We ran LDA on monoclinic Nb₄AsP₃ (Cm) and found that its distance from phosphorus to the closest atom in its first coordination shell is 2.503 Å and its longest P–X distance (X = first-shell neighbor) is 2.538 Å.
When Pb2P2S7 (C2) is calculated with PBEsol, the distance from phosphorus to the closest atom in its first coordination shell is 1.996 Å and the longest P–X distance (X = first-shell neighbor) is 2.152 Å.
We ran PBEsol on monoclinic BaEuNi₄P₄ (C2/m) and found that its distance from phosphorus to the closest atom in its first coordination shell is 2.191 Å and its longest P–X distance (X = first-shell neighbor) is 2.282 Å.
When In2Al2PAs3 (Cm) is calculated with PBEsol, the distance from phosphorus to the closest atom in its first coordination shell is 2.416 Å and the longest P–X distance (X = first-shell neighbor) is 2.560 Å.
We ran rev-vdW-DF2 on monoclinic CrMnP₂S₆ (C2) and found that its distance from phosphorus to the closest atom in its first coordination shell is 2.069 Å and its longest P–X distance (X = first-shell neighbor) is 2.201 Å.
When monoclinic In₂Ga₂PAs₃ (Pm) is calculated with PBEsol, the distance from phosphorus to the closest atom in its first coordination shell is 2.372 Å and the longest P–X distance (X = first-shell neighbor) is 2.561 Å.
We ran PBE on monoclinic ZnAl₂P₂I₂ (C2) and found that its distance from phosphorus to the closest atom in its first coordination shell is 2.310 Å and its longest P–X distance (X = first-shell neighbor) is 2.317 Å.
When monoclinic MnPTe₃ (C2/m) is calculated with rev-vdW-DF2, the distance from phosphorus to the closest atom in its first coordination shell is 2.201 Å and the longest P–X distance (X = first-shell neighbor) is 2.201 Å.
When Ga2PAs (Cm) is calculated with PBEsol, the distance from phosphorus to the closest atom in its first coordination shell is 2.334 Å and the longest P–X distance (X = first-shell neighbor) is 2.388 Å.
When BaPSe3 (P21/c) is calculated with PBE, the distance from phosphorus to the closest atom in its first coordination shell is 2.202 Å and the longest P–X distance (X = first-shell neighbor) is 2.273 Å.
When Ga6P2AsSb3 (Pm) is calculated with PBEsol, the distance from phosphorus to the closest atom in its first coordination shell is 2.375 Å and the longest P–X distance (X = first-shell neighbor) is 2.455 Å.
When monoclinic Cd₂Zr₂P₃Cl₃ (C2/m) is calculated with PBE+D3(BJ), the distance from phosphorus to the closest atom in its first coordination shell is 2.488 Å and the longest P–X distance (X = first-shell neighbor) is 2.692 Å.
We ran PBE on monoclinic AlGa₅P₆ (Cm) and found that its distance from phosphorus to the closest atom in its first coordination shell is 2.379 Å and its longest P–X distance (X = first-shell neighbor) is 2.386 Å.